Calculated properties

Q: What does RPBE//r²SCAN+rVV10 give for the reaction SiH3CH3(g) → SiH2CH3* + H* (dissociative adsorption) at two neighbouring rebonded atoms at a step's foot (bare Si and bare Si) on clean silicon (001) 2×1 surface with SB steps of the rebonded type (4.73 nm² cell) (remark: not checked against measurements; other bonds change too; the steps were kept buckled, though a level form with spins is lower in some methods)?
A: The energy of adsorption before reaction, with negative values for bound states is -0.03 eV.